Si(100)-2×1 saturated with one NH$_2$ and one H per dimer (NH$_2$ groups aligned on one side of the row), band of the Si-N stretch of NH2 bonded to Si (mixed with the motion of the slab's own bonds; 4 modes per cell), cell area 1.2 nm² / r2SCAN+rVV10 / mean length of the bonds involved in the stretch: 1.744 Å / Cartesian harmonic force constant k coupling the two atoms along their bond: 19.9 eV/Å² / weight of the assigned motion in the band: 73 %
α-cristobalite SiO$_2$(101) slab bearing 4.9 single silanols (≡Si-OH) per square nanometer of surface, band of the O-H stretch of OH bonded to two Hf (one mode per cell) at the reacting site after the step Hf-O-H* + HfCl4 → Hf-O-HfCl3* + HCl (earlier: HfCl4 binds at O-H and loses Cl as HCl, then H2O replaces the grafted group's Cl with OH, releasing HCl (three times)), cell area 1.6 nm² / r2SCAN+rVV10 (remark: the product may have lower forms) / mean length of the bonds involved in the stretch: 0.963 Å / Cartesian harmonic force constant k coupling the two atoms along their bond: 49.4 eV/Å²
β-Si$_3$N$_4$(0001) covered with NH$_2$ (6.0 nm⁻²) and NH (6.0 nm⁻²), band of the Mo-N stretch of N bonded to Mo and Si (mixed with the twist of NH2 bonded to two Si; Si-N stretch of N bonded to Mo and Si; one mode per cell) at the reacting site before the step N-MoF5* + N2H4 → N-MoF4(NHNH2)* + HF (earlier: MoF6 binds at N-H and loses F as HF; one surface proton had also moved), cell area 1.5 nm² / r2SCAN+rVV10 / mean length of the bonds involved in the stretch: 1.768 Å / Cartesian harmonic force constant k coupling the two atoms along their bond: 31.6 eV/Å² / weight of the assigned motion in the band: 30 %
($\bar{1}$11)-oriented monoclinic HfO$_2$ with a bare surface, band of the symmetric C-H stretch of CH3 bonded to N (one mode per cell) at the reacting site after the step SiMe3(NMe2) → SiMe3* + NMe2*, cell area 1.3 nm² / r2SCAN+rVV10 (remark: the product may have lower forms) / mean length of the bonds involved in the stretch: 1.101 Å / Cartesian harmonic force constant k coupling the two atoms along their bond: 27.5 eV/Å²
a-Al$_2$O$_3$ with 7.2 surface OH sites per nm², band of the antisymmetric C-H stretch of CH3 bonded to Si (6 modes per cell) at the reacting site after the step O-H* + SiMe3(NMe2) → O-SiMe3* + HNMe2, cell area 1.1 nm² / rev-vdW-DF2 (remark: one small patch, and a learned potential made the glass; the product may have lower forms) / mean length of the bonds involved in the stretch: 1.103 Å
AlN(0001) surface with 75% of the surface Al sites terminated by OH and 25% by H$_2$O, band of the O-H stretch of hydrogen-bonded OH2 bonded to Al (the 6th highest in wavenumber of 6 such; one mode per cell), cell area 1.0 nm² / r2SCAN+rVV10 (remark: the slab has an unscreened polarization field) / mean length of the bonds involved in the stretch: 1.032 Å / H···O hydrogen-bond length: 1.59 Å